DFT results

At the transition-state theory on HSE06-D3(BJ)//r2SCAN+rVV10 level, the reaction O-GaEt2* → O-GaHEt* + CH2=CH2 (β-hydride elimination; following O-H* + GaEt3 → O-GaEt2* + C2H6; the grafted Ga is bonded to one O and one OH of the surface) on α-cristobalite SiO2(101) with single silanols (one OH per surface Si) at 4.9 per nm² (slab model with a 1.63 nm² lateral cell) (remark: not checked against measurements) shows a log10 of the rate constant of crossing the barrier in s⁻¹ (100 °C) of -13.3, a log10 of the rate constant of crossing the barrier in s⁻¹ (200 °C) of -7.7, a log10 of the rate constant of crossing the barrier in s⁻¹ (300 °C) of -4.0 and a log10 of the rate constant of crossing the barrier in s⁻¹ (400 °C) of -1.4. According to transition-state theory on RPBE//r2SCAN+rVV10, the etch step (*O)(*Si)(*SiH)SiF + HF(g) + H2O(g) → (*Si)(*SiH)SiF2···*OH + H2O(g) (HF adding across the Si-O back bond, with H2O as the proton's relay; O inserted in one of its back bonds) on (2×1) Si(100) with one hydrogen atom chemisorbed on each atom of the surface dimers (simulation box with 1.18 nm² in-plane area) (remark: r2SCAN+rVV10 missed its lab check on barriers; the products lie above the transition state) has a log10 of the rate constant of crossing the barrier in s⁻¹ (from the adsorbed state, 25 °C) of -2.8.